DFT results

| Formula | Case | Functional | Remark | Result |
|---|---|---|---|---|
| pristine InP (110) facet | F atom (bonded to C; one of 6 alike) of intact adsorbed hexafluoroacetylacetone (enol), θ = 0.68 nm⁻² | r2SCAN ΔSCF on r2SCAN+rVV10 geometries | its lab check passed, but had no case like this | F 1s core ionization energy (relative to the vacuum level of the surface with no adsorbate, calibrated using one experimental peak) 692.62 eV |
| bare anatase TiO2(101) | F atom (bonded to C, and to Ti of the surface) of intact adsorbed hexafluoroacetylacetone (enol), coverage 0.86 per nm² | PBEsol ΔSCF on r2SCAN+rVV10 geometries | its lab check passed, but had no case like this; at best metastable, as a reacted form is lower | F 1s core ionization energy (relative to the vacuum level of the surface with no adsorbate, calibrated using one experimental peak) 692.77 eV |
| H–Ge(100)(2×1) with one Ge–H bond per dimer atom | F atom (bonded to Ge of the surface; accepting an H bond from F) of reacted F2 (split into HF (with H from the slab, with no bond to the surface) and F (on Ge)), θ = 0.78 nm⁻² | HSE06 ΔSCF on r2SCAN+rVV10 geometries | other products may be lower | F 1s core ionization energy (relative to the vacuum level of the surface with no adsorbate, calibrated using one experimental peak) 689.30 eV |
| pristine GaAs (110) facet | F atom (bonded to As of the surface) of reacted ClF3 (split into Cl (on As), F (on As) and 2 × F (on Ga)), θ = 0.74 nm⁻² | PBEsol ΔSCF on r2SCAN+rVV10 geometries | its lab check passed, but had no case like this; other products may be lower | F 1s core ionization energy (relative to the vacuum level of the surface with no adsorbate, calibrated using one experimental peak) 689.22 eV |
| bare GaN(10-10) | F atom (in C5HF6O2; bonded to C; F-C 1.31 Å; one of 2 alike) of reacted hexafluoroacetylacetone (enol) (split into C5HF6O2 (on Ga and N) and H (on N)), coverage 1.01 per nm² | PBEsol ΔSCF on r2SCAN+rVV10 geometries | its lab check passed, but had no case like this; other products may be lower | F 1s core ionization energy (relative to the vacuum level of the surface with no adsorbate, calibrated using one experimental peak) 693.60 eV |
| fluorinated (-111) surface of monoclinic HfO2 with 18.3 F atoms per nm² | surface F atom (bonded to Hf, and to Al of the adsorbate; 0.1 Å above the adsorbate-free surface's top heavy atom; one of 2 alike) beside reacted AlHMe2 (split into CH3Al (on F) and CH4 (with no bond to the surface)), θ = 0.76 nm⁻² | HSE06 ΔSCF on r2SCAN+rVV10 geometries | its lab check passed, but had no case like this; the surface is metastable, as it has a lower form; other products may be lower | F 1s core ionization energy (relative to the vacuum level of the surface with no adsorbate, calibrated using one experimental peak) 693.90 eV |
| La2O3(0001) (hexagonal phase, clean surface) | F atom (bonded to Mo, and to La of the surface) of intact adsorbed MoF6, θ = 0.83 nm⁻² | PBEsol ΔSCF on r2SCAN+rVV10 geometries | its lab check passed, but had no case like this; partly dissociated, with a bond stretched by over 18%; at best metastable, as a reacted form is lower; a bond of the surface opens; a little less sure, as it converged slowly | F 1s core ionization energy (relative to the vacuum level of the surface with no adsorbate, calibrated using one experimental peak) 689.19 eV |
| bare wurtzite ZnO(10-10) | F atom (in F5Mo; bonded to Mo; F-Mo 1.83 Å) of reacted MoF6 (split into F5MoO (with O from the slab, on Zn) and F (on Zn)), coverage 0.75 per nm² | PBEsol ΔSCF on r2SCAN+rVV10 geometries | its lab check passed, but had no case like this; other products may be lower; less sure, as electrons probably drifted into a level that the hole pulls down | F 1s core ionization energy (relative to the vacuum level of the surface with no adsorbate, calibrated using one experimental peak) 690.90 eV |
| clean p(2×2)-reconstructed Si0.5Ge0.5(100) surface with asymmetric dimers | F atom (in F3S; bonded to S; F-S 1.75 Å; one of 2 alike) of reacted SF6 (split into F3S (on Ge), F (on Ge) and 2 × F (on Si)), θ = 0.82 nm⁻² | r2SCAN ΔSCF on r2SCAN+rVV10 geometries | its lab check passed, but had no case like this; one random arrangement of the alloy; other products may be lower | F 1s core ionization energy (relative to the vacuum level of the surface with no adsorbate, calibrated using one experimental peak) 689.05 eV |
| bare Cu(111) | F atom (bonded to Si; one of 3 alike) of intact adsorbed SiF3, coverage 1.14 per nm² | PBEsol ΔSCF on r2SCAN+rVV10 geometries | its lab check passed, but had no case like this | F 1s BE (vs. E_F, one-point calibration to experiment) 685.45 eV |
| C-type (bixbyite) Y2O3(111) without adsorbates | F atom (bonded to 3 Y of the surface) of reacted MoF6 (split into F5Mo (on O and Y) and F (on Y)), θ = 0.52 nm⁻² | r2SCAN ΔSCF on r2SCAN+rVV10 geometries | its lab check passed, but had no case like this; other products may be lower | F 1s core ionization energy (relative to the vacuum level of the surface with no adsorbate, calibrated using one experimental peak) 688.71 eV |
| pristine TiN (100) facet | F atom (in F5W; bonded to W) of the adsorbed product of the step WF6 → WF5* + F*, θ = 0.86 nm⁻² | PBEsol ΔSCF on r2SCAN+rVV10 geometries | its lab check passed, but had no case like this; the program warned about the relaxation's electronic state; the product may have lower forms | F 1s BE (vs. E_F, one-point calibration to experiment) 684.22 eV |
| bare CoSi2(111), ending in a Si-Co-Si trilayer | F atom (bonded to Mo; 3.0 Å above the adsorbate-free surface's top heavy atom) of intact adsorbed MoF6, coverage 0.91 per nm² | r2SCAN ΔSCF on r2SCAN+rVV10 geometries | its lab check passed, but had no case like this; partly dissociated, with a bond stretched by over 18%; at best metastable, as a reacted form is lower | F 1s BE (vs. E_F, one-point calibration to experiment) 683.51 eV |
| Si(111) slab with every first-layer Si terminated by a single CH3 | F atom (bonded to Si of the surface) of reacted XeF2 (split into Xe (with no bond to the surface), CH3F (with CH3 from the slab, with no bond to the surface) and F (on Si)), θ = 0.87 nm⁻² | r2SCAN ΔSCF on r2SCAN+rVV10 geometries | its lab check passed, but had no case like this; other products may be lower | F 1s core ionization energy (relative to the vacuum level of the surface with no adsorbate, calibrated using one experimental peak) 689.49 eV |
| clean (-111)-oriented monoclinic ZrO2 surface | F atom (in C2F3O2; bonded to C; one of 3 alike) of reacted CF3COOH (split into C2F3O2 (on Zr) and H (on O)), θ = 0.75 nm⁻² | HSE06 ΔSCF on r2SCAN+rVV10 geometries | its lab check passed, but had no case like this; other products may be lower | F 1s core ionization energy (relative to the vacuum level of the surface with no adsorbate, calibrated using one experimental peak) 693.08 eV |
| bare (0001) β-Si3N4 | F atom (bonded to C, and to Si of the surface) of intact adsorbed hexafluorobutadiene, θ = 0.67 nm⁻² | HSE06 ΔSCF on r2SCAN+rVV10 geometries | its lab check passed, but had no case like this; the surface is metastable, as it has a lower form; at best metastable, as a reacted form is lower; less sure, as electrons probably drifted into a level that the hole pulls down | F 1s core ionization energy (relative to the vacuum level of the surface with no adsorbate, calibrated using one experimental peak) 695.44 eV |
| bare cubic TaN(100), distorted | F atom (bonded to Ta of the surface) of reacted CH3F (split into CH3 (on Ta) and F (on Ta)), coverage 0.65 per nm² | PBEsol ΔSCF on r2SCAN+rVV10 geometries | its lab check passed, but had no case like this; the thin slab distorts; the surface is metastable, as it has a lower form; the slab is probably too thin, so it may be 0.4 eV off; other products may be lower | F 1s BE (vs. E_F, one-point calibration to experiment) 684.29 eV |
| amorphous SiO2 surface at a coverage of 4.1 Si-CH3 groups per nm² | F atom (bonded to Si of the surface) of adsorbed atomic F, θ = 0.69 nm⁻² | HSE06 ΔSCF on r2SCAN+rVV10 geometries | its lab check passed, but had no case like this; one small patch, and a learned potential made the glass; at best metastable, as a reacted form is lower | F 1s core ionization energy (relative to the vacuum level of the surface with no adsorbate, calibrated using one experimental peak) 690.69 eV |
| bare Co(0001) slab | F atom (bonded to 3 Co of the surface) of reacted CF2 (split into CF (on Co) and F (on Co)), θ = 1.19 nm⁻² | PBEsol ΔSCF on r2SCAN+rVV10 geometries | its lab check passed, but had no case like this; other products may be lower | F 1s BE (vs. E_F, one-point calibration to experiment) 683.84 eV |
| clean NiSi(010) (Pnma setting, b the shortest axis) | F atom (bonded to Ta, and to Ni of the surface) of intact adsorbed TaF5, θ = 0.89 nm⁻² | r2SCAN ΔSCF on r2SCAN+rVV10 geometries | its lab check passed, but had no case like this; the thin slab distorts; the surface is metastable, as it has a lower form; partly dissociated, with a bond stretched by over 18%; at best metastable, as a reacted form is lower | F 1s BE (vs. E_F, one-point calibration to experiment) 685.02 eV |
| AlN(0001) with 75% F coverage relative to the top-layer Al sites | surface F atom (bonded to Al, and to Al of the adsorbate; 0.1 Å below the adsorbate-free surface's top heavy atom) beside intact adsorbed AlMe3, θ = 1.00 nm⁻² | r2SCAN ΔSCF on r2SCAN+rVV10 geometries | its lab check passed, but had no case like this; the slab has an unscreened polarization field; the slab's own field lowers the top's lines by roughly 0.55 eV against the substrate's; a bond of the surface opens | F 1s core ionization energy (relative to the vacuum level of the surface with no adsorbate, calibrated using one experimental peak) 693.34 eV |